{"formula": "the Σ3 (111)[1-10] symmetric tilt grain boundary in fcc Ag", "case": "pulled along its normal at 0 K with the lateral lattice held, 12-site bicrystal 2.9 Å across at its narrowest with boundaries 14 Å apart, 450 eV cutoff, strain counted from the clean bicrystal's length", "xc": "r²SCAN", "distance between the Ag-Ag neighbours that the load stretches most (at the highest stress) [Å]": 3.30, "radius of the largest void, to the nearest nucleus (at the highest stress) [Å]": 2.2, "largest lateral slip between neighbouring atoms (at the highest stress) [Å]": 0.0}